r2SCAN+U predicts that Cu2Mn3NiO8 (space group R-3m, rhombohedral) has a site moments (Cu) of -0.37 μB, a site moments (Ni) of -1.66 μB and a site moments (Mn) of 3.00 μB.
r2SCAN gives K4O8Pu3Sc (space group R-3m, rhombohedral) a site moments (Pu) of 4.36 μB.
r2SCAN gives Ti4NbN2 (space group R-3m) a site moments (Nb) of 0.03 μB.
r2SCAN predicts that Ti2CrIr2PdAl2 (space group P-4m2) has a site moments (Ti) of -0.28 μB, a site moments (Cr) of 1.89 μB and a site moments (Pd) of -0.10 μB.
r2SCAN gives As2CuKMn (space group I-4m2, tetragonal) a site moments (Mn) of 3.50 μB, a site moments (Cu) of -0.13 μB and a site moments (As) of -0.18 μB.
r2SCAN gives Am2Be2GeO7 (space group P-42_1m, tetragonal) a site moments (Am) of 5.44 μB.
When FeV (Pm-3m) is measured, the ordered moment is 0.9 μB (for Fe, ordered alloy, sublattice average, slight atomic disorder, neutron diffraction). r2SCAN gives FeV (space group Pm-3m, cubic) a site moments (V) of -1.32 μB and a site moments (Fe) of 2.46 μB.
r2SCAN+U predicts that Ag3Li2O6Pu (space group C2/m, monoclinic) has a site moments (Pu) of 1.33 μB.
r2SCAN predicts that CdF6Li3 (space group R3, rhombohedral) has a site moments (Cd) of 0.18 μB.
r2SCAN gives CuHfSc (space group C2/m, monoclinic) a site moments (Sc) of 0.24 μB and a site moments (Hf) of 0.12 μB.
r2SCAN predicts that Ra2YPtO6 (space group Fm-3m) has a site moments (Pt) of 0.32 μB and a site moments (O) of 0.09 μB.
r2SCAN+rVV10 gives NiTa4Te4 (space group Pbam, orthorhombic) a site moments (Ni) of 0.13 μB.
r2SCAN+rVV10 gives CuH8C10O4F6 (space group P-1, triclinic) a site moments (Cu) of 0.65 μB.
r2SCAN+rVV10 gives ClIOU (space group R3m, rhombohedral) a site moments (U) of 1.60 μB and a site moments (O) of -0.05 μB.
r2SCAN+rVV10 gives Cl6CsLiPa (space group P-31c, trigonal) a site moments (Pa) of 0.93 μB.
r2SCAN+U gives KCaCrO4 (space group P21/m) a site moments (Cr) of 0.76 μB.